First-principles data

## clean Si(001)-(2×1) surface, band of the O-H stretch of OH bonded to Si (one mode per cell) at the reacting site after the step H2O(g) → OH* + H* (at the two atoms of one dimer (bare Si and bare Si)), 2.4 nm² cell
r2SCAN+rVV10 results
remark: the product may have lower forms
harmonic vibrational frequency: 3795 cm⁻¹
ν_anh (Morse estimate): 3605 cm⁻¹
harmonic frequency ω of the deuterated analog (D for H): 2763 cm⁻¹